Simulation summary

With PBEsol on HSE06 geometries, we obtain for Si on Hf's site next to Si on Hf's site in monoclinic HfO2 (space group P21/c) (charge +1, spin 1/2, about C1 symmetry, nucleus: Si with 4 O at 1.65 to 1.71 Å, part of the defect, 3.2 Å from the atom with the most spin) a net spin within the atom's Voronoi cell of 0.000 electrons.
Calculations on Sc substituting for Si (Sc_{Si}) in 4H-silicon carbide (space group #186) (4H polytype, charge 0, spin 1/2, on the quasi-cubic site of Si, about Cs symmetry, nucleus: Si with 4 C at 1.87 to 1.88 Å, 1.87 Å from the atom with the most spin, mean of 3 alike) with r2SCAN on HSE06 geometries yield a net spin within the atom's Voronoi cell of 0.000 electrons.